Simulation summary

ωB97M-V//r2SCAN+rVV10 gives CHF$_3$/Si(100)-p(2×2), clean surface with buckled dimers (adsorbed without dissociation, 0.85/nm²) (remark: the same calculation in r2SCAN+rVV10 missed its lab check) an adsorption energy (negative if bound) of -0.30 eV.
RPBE-D3//r2SCAN+rVV10 predicts that H$_2$O on the α-cristobalite SiO$_2$(101) facet with 4.9 Cl atoms per nm² (adsorbed without dissociation, 0.61/nm²) (remark: not checked against measurements) has an adsorption energy (negative if bound) of -0.15 eV.
RPBE-D3//r2SCAN+rVV10 gives pyridine adsorbed on chlorinated rutile TiO2(110), with 2.6 terminal Cl and 2.6 bridging Cl per nm² (adsorbed without dissociation, 0.87/nm²) (remark: not checked against measurements; depends on the slab's thickness) an adsorption energy (negative if bound) of -1.34 eV.
r2SCAN+rVV10 gives TaCl$_5$ on the hydroxylated (-111) facet of monoclinic-phase HfO$_2$ bearing both terminal (2.3 nm⁻²) and bridging (2.3 nm⁻²) OH (adsorbed without dissociation, 0.76/nm²) (remark: not checked against measurements; a bond of the surface opens) an adsorption energy (negative if bound) of -2.99 eV.
optB88-vdW//rev-vdW-DF2 predicts that HCN adsorbed on Ir(111) precovered with 3.9 C per nm² (1.03 nm² cell) (remark: the same calculation in rev-vdW-DF2 missed its lab check on clean surfaces; the search may have missed a lower arrangement of the layer) has an adsorption energy E$_{ads}$ (negative = bound) of -1.01 eV and a change in adsorption energy relative to the clean surface (positive = weaker binding) of 0.26 eV.
r2SCAN+rVV10 predicts that O$_2$ on the fully Si–H terminated 4H-SiC(0001) surface (adsorbed without dissociation, 1.02/nm²) (remark: not checked against measurements; at best metastable, as a reacted form is lower in r2SCAN+rVV10) has an adsorption energy (negative if bound) of -0.08 eV.
rev-vdW-DF2//r2SCAN+rVV10 gives ReO3Me adsorbed on hydroxylated α-Al2O3(0001), with 15.3 bridging OH per nm² (adsorbed without dissociation, 0.73/nm²) (remark: not checked against measurements) an adsorption energy (negative if bound) of -0.79 eV.
ωB97M-V//r2SCAN+rVV10 predicts that tricarbonyl(1,3-cyclohexadiene)ruthenium adsorbed on amorphous Si3N4 with 4.3 NH2 and 4.3 NH per nm² (adsorbed without dissociation, 0.86/nm²) (remark: not checked against measurements; one small patch, and a learned potential made the glass; the surface is metastable, as it has a lower form) has an adsorption energy (negative if bound) of -0.86 eV.
ωB97M-V//r2SCAN+rVV10 predicts that Br2 adsorbed on hydroxylated monoclinic ZrO2(-111), with 4.5 bridging OH per nm² (coverage 0.75 per nm², intact) (remark: not checked against measurements; a bond of the surface opens) has an adsorption energy (negative if bound) of -0.57 eV.
r2SCAN+rVV10//rev-vdW-DF2 predicts that CO* on O-precovered Ru(0001), 11.8 O nm⁻² (slab area 1.02 × 10⁻¹⁴ cm² per cell) (remark: the same calculation in rev-vdW-DF2 missed its lab check on clean surfaces) has an adsorption energy E$_{ads}$ (negative = bound) of -1.82 eV and a change in adsorption energy relative to the clean surface (positive = weaker binding) of 0.40 eV.
ωB97M-V//r2SCAN+rVV10 predicts that SiHCl$_3$ on the hydroxylated (111) surface of cubic bixbyite Y$_2$O$_3$, 3.1 bridging OH nm⁻² (adsorbed without dissociation, 0.52/nm²) (remark: not checked against measurements; at best metastable, as a reacted form is lower in r2SCAN+rVV10) has an adsorption energy (negative if bound) of -2.26 eV.
optB88-vdW//rev-vdW-DF2 predicts that the Al(CH$_3$CH(CH$_2$)CH$_3$)2Br surface species on the Al-terminated (110) facet of Al$_3$Ta (remark: the same calculation in rev-vdW-DF2 missed its lab check; some starts fell apart, so it may be short-lived) has an adsorption energy E$_{ads}$ (negative = bound) of -1.77 eV and a formation energy (reference phases: Al(s), HBr(g), CH$_4$(g), H$_2$(g)) of 2.01 eV.